Task: estimate the r²SCAN+rVV10//rev-vdW-DF2 result for the surface reaction Al(CH3)3_ads → Al(CH3)2_ads + CH3_ads on Mo(321) with a Cl precoverage of 7.2 × 10¹⁴ atoms/cm² (supercell area of 1.11 nm²) (remark: the same calculation in rev-vdW-DF2 missed its lab check on clean surfaces' barriers; the layer rearranges into a higher form than its reference, and a lower one may exist; the clean surface's value is doubtful).
Answer: energy of the transition state less that on the clean surface, both relative to the gas 2.09 eV

Task: estimate the rev-vdW-DF2 result for the reaction CH3CH2I* → CH2CH2I* + H* on Ru(0001) precovered with 1.9 (Cp) per nm² (1.59 nm² cell) (remark: this method missed its lab check on clean surfaces' barriers; the saddle is mainly another motion than the bond's breaking; a reactant or product has no intact minimum; the clean surface's cell may differ in width; the clean surface's value is doubtful; further bonds break past the saddle).
Answer: energy of the transition state less that on the clean surface, both relative to the gas 0.20 eV

Task: estimate the optB88-vdW//rev-vdW-DF2 result for the reaction CoCp(CO)2* → CoCp(CO)* + CO* on Si-terminated CoSi2(111) precovered with 3.4 (Cp) per nm² (supercell area of 1.49 nm²) (remark: the same calculation in rev-vdW-DF2 missed its lab check on clean surfaces' barriers; the barrier may be far too high, as the path may not begin at the reactant's lowest pose; the layer rearranges into a higher form than its reference, and a lower one may exist; the search may have missed a lower arrangement of the layer; it binds differently on the clean surface).
Answer: energy of the transition state less that on the clean surface, both relative to the gas 1.05 eV

Task: estimate the optB88-vdW//rev-vdW-DF2 result for H2O2(ad) → OOH(ad) + H(ad) on Cp/Rh(111) (Cp precoverage 1.9 × 10¹⁴ cm⁻²) (supercell area of 1.57 nm²) (remark: the same calculation in rev-vdW-DF2 missed its lab check on clean surfaces' barriers; a reactant or product has no intact minimum; the clean surface's value is doubtful; the clean surface's cell may differ in width; further bonds break past the saddle).
Answer: energy of the transition state less that on the clean surface, both relative to the gas -0.02 eV

Task: estimate the optB88-vdW//rev-vdW-DF2 result for the reaction Si2H6* → SiH3SiH2* + H* on Co/Si-terminated CoSi(100) precovered with 1.9 (Cp) per nm² (supercell area of 1.56 nm²) (remark: the same calculation in rev-vdW-DF2 missed its lab check on clean surfaces' barriers; the clean surface's value is doubtful; the clean surface's cell may differ in width).
Answer: energy of the transition state less that on the clean surface, both relative to the gas -0.11 eV

Q: What does r²SCAN+rVV10//rev-vdW-DF2 give for Cl transfer to the surface (Al(CH3)2Cl* → Al(CH3)2* + Cl*) on the Al-terminated Al3Ta(110) slab with a preadsorbed C layer of 8.6 atoms nm⁻² (supercell area of 1.4 nm²) (remark: the same calculation in rev-vdW-DF2 missed its lab check on clean surfaces' barriers; the layer has a lower arrangement that the search missed; the surface itself rearranges; may include a further rebuilding of the surface; the clean surface was searched harder than the layer; the clean surface's value is doubtful; further bonds break past the saddle)?
A: The energy of the transition state less that on the clean surface, both relative to the gas is -1.85 eV.

Task: estimate the RPBE//rev-vdW-DF2 result for the reaction SiH3Cl* → SiH2Cl* + H* on Si-terminated tetragonal MoSi2(112) precovered with 16.9 F per nm² (1.24 nm² cell) (remark: the layer has a lower arrangement that the search missed; the surface itself rearranges; the layer rearranges into a higher form than its reference, and a lower one may exist; may include a further rebuilding of the surface; it binds differently on the clean surface).
Answer: energy of the transition state less that on the clean surface, both relative to the gas 2.19 eV

Q: What does r²SCAN+rVV10//rev-vdW-DF2 give for the reaction AlI3* → AlI2* + I* on Al-terminated θ-CuAl2(001) precovered with 1.1 iPr-amd per nm² (1.83 nm² cell, iPr-amd: N,N'-diisopropylacetamidinate) (remark: the same calculation in rev-vdW-DF2 missed its lab check on clean surfaces' barriers; the surface itself rearranges; the layer rearranges into a higher form than its reference, and a lower one may exist; the clean surface's value is doubtful; the clean surface's cell may differ in width)?
A: The energy of the transition state less that on the clean surface, both relative to the gas is -0.15 eV.

Task: estimate the r²SCAN+rVV10//rev-vdW-DF2 result for the reaction HCl* → Cl* + H* on Si-terminated Mo3Si(110) precovered with 8.9 C per nm² (1.35 nm² cell) (remark: the same calculation in rev-vdW-DF2 missed its lab check on clean surfaces' barriers; the surface itself rearranges; may include a further rebuilding of the surface; the clean surface's value is doubtful).
Answer: energy of the transition state less that on the clean surface, both relative to the gas 0.15 eV

Task: estimate the RPBE//rev-vdW-DF2 result for the reaction NiCp2* → Ni(Cp)* + (Cp)* on Ni/Si-terminated NiSi(111) precovered with 5.2 Cl per nm² (supercell area of 1.54 nm²) (remark: the layer rearranges into a higher form than its reference, and a lower one may exist; the search may have missed a lower arrangement of the layer; DFT didn't follow the whole path; the clean surface's value is doubtful).
Answer: energy of the transition state less that on the clean surface, both relative to the gas 1.94 eV

Task: estimate the r²SCAN+rVV10//rev-vdW-DF2 result for the dissociation of adsorbed Ni(CO)4 into adsorbed Ni(CO)3 and CO on the Al/Ni-terminated NiAl(110) surface bearing 5.3 CH3 per nm² (supercell area of 0.94 nm²) (remark: the same calculation in rev-vdW-DF2 missed its lab check on clean surfaces' barriers; the clean surface was searched harder than the layer; the clean surface's value is doubtful).
Answer: energy of the transition state less that on the clean surface, both relative to the gas 0.29 eV

Q: What does r²SCAN+rVV10//rev-vdW-DF2 give for the reaction Al(CH3)2Cl* → Al(CH3)Cl* + CH3* on Al-terminated RuAl(100) precovered with 1.9 dmbd per nm² (1.61 nm² cell, dmbd: 2,3-dimethylbutadiene) (remark: the same calculation in rev-vdW-DF2 missed its lab check on clean surfaces' barriers; the clean surface's cell may differ in width)?
A: The energy of the transition state less that on the clean surface, both relative to the gas is -0.19 eV.

Q: What does r²SCAN+rVV10//rev-vdW-DF2 give for HCOOH(ad) → HCOO(ad) + H(ad) on Cp/Ir(211) (Cp precoverage 1.6 × 10¹⁴ cm⁻²) (supercell area of 1.82 nm²) (remark: the same calculation in rev-vdW-DF2 missed its lab check on clean surfaces' barriers; the clean surface's cell may differ in width)?
A: The energy of the transition state less that on the clean surface, both relative to the gas is -0.05 eV.

Task: estimate the optB88-vdW//rev-vdW-DF2 result for the elementary step AlI3* → AlI2* + I* on IrAl(110) (Al/Ir termination, F precoverage 9.8 nm⁻²) (supercell area of 1.02 nm²) (remark: the same calculation in rev-vdW-DF2 missed its lab check on clean surfaces' barriers; the layer has a lower arrangement that the search missed; the barrier may be too high, as the path starts above the reactants' lowest state; the saddle has no imaginary mode on a rigid slab; the surface itself rearranges; the layer rearranges into a higher form than its reference, and a lower one may exist; the search may have missed a lower arrangement of the layer; may include a further rebuilding of the surface; the clean surface's value is doubtful).
Answer: energy of the transition state less that on the clean surface, both relative to the gas 0.25 eV

Q: What does optB88-vdW//rev-vdW-DF2 give for the reaction AlCl3* → AlCl2* + Cl* on Al/Sc-terminated Al3Sc(111) precovered with 7.7 Br per nm² (1.16 nm² cell) (remark: the same calculation in rev-vdW-DF2 missed its lab check on clean surfaces' barriers; the saddle has no imaginary mode on a rigid slab; it binds differently on the clean surface)?
A: The energy of the transition state less that on the clean surface, both relative to the gas is 2.31 eV.

Task: estimate the r²SCAN+rVV10//rev-vdW-DF2 result for the reaction RuCl4* + H* → RuCl3* + HCl* on Ru/Si-terminated CsCl-type RuSi(110) precovered with 12.3 H per nm² (supercell area of 0.97 nm²) (remark: the same calculation in rev-vdW-DF2 missed its lab check on clean surfaces' barriers; the clean surface's value is doubtful).
Answer: energy of the transition state less that on the clean surface, both relative to the gas 2.06 eV

Q: What does rev-vdW-DF2 give for Cl loss from adsorbed AlCl3 to give AlCl2* and Cl* on Al/Rh-terminated RhAl(110) with 15.8 atoms/nm² of predeposited Al (supercell area of 1.01 nm²) (remark: this method missed its lab check on clean surfaces' barriers; the surface itself rearranges; the clean surface's value is doubtful)?
A: The energy of the transition state less that on the clean surface, both relative to the gas is 0.13 eV.